[hybrid DFT (HSE06)] a Si vacancy near the interface of SiO2 on Si0.5Ge0.5(001) strained to Si, 0.9 Å into the Si0.5Ge0.5 from interface 1, at a site bonded to 1 Ge + 2 O + 1 Si (remark: one site in one model; one charge is only metastable; the defect moves or rebonds away from this site; this method missed its lab check): transition level above valence band of Si0.5Ge0.5 (-1/-2) = 1.79 eV, transition level below conduction band of Si0.5Ge0.5 (-1/-2) = -1.06 eV, transition level above valence band of amorphous SiO2 (-1/-2) = 5.78 eV, transition level below conduction band of amorphous SiO2 (-1/-2) = 1.69 eV